crystal & symmetry & functional & remark & formation energy from the elements [eV per atom] & observed \\
\hline
cubic perovskite GeTiO$_{3}$ & - & optB86b-vdW & - & -2.24 & - \\
rhombohedral SnZnO$_{3}$ & R32 & PBE+D3(BJ) & - & -1.46 & - \\
W3MoS8 & Imm2 & SCAN & doubtful: it includes the strain energy of another functional's geometry & -0.88 & - \\
orthorhombic SnO & Pmn2$_{1}$ & r2SCAN meta-GGA & doubtful: it includes the strain energy of another functional's geometry & -1.28 & SnO (P4/nmm): formation enthalpy = -281 kJ/mol (298 K) \\
trigonal ordered Si$_{0.125}$Ge$_{0.875}$ & P3m1 & MACE-MPA-0 (machine-learned potential) & - & 0.01 & - \\
In2AlP2As & P3m1 & r2SCAN meta-GGA & - & -0.48 & - \\
rhombohedral InSbSe$_{2}$Te & R3m & PET-OMAD-S+D3(BJ) (machine-learned potential) & - & -0.28 & - \\
Cd6As3P & R-3m & DFT-LDA & - & 0.17 & - \\
tetragonal Ni$_{6}$ZrCaB & P4mm & PET-OMat-S (machine-learned potential) & - & -0.31 & - \\
monoclinic Ta$_{2}$CN & Cm & r2SCAN meta-GGA & - & -0.84 & - \\
tetragonal SrAgN & P4$_{2}$/mmc & PET-MAD-S 1.6 (machine-learned potential) & - & -0.34 & - \\
orthorhombic TaLiO$_{3}$ & Pnma & DFT (PBEsol) & - & -2.69 & TaLiO3 (hexagonal, R3c): formation enthalpy = -1419.2 kJ/mol (298 K) \\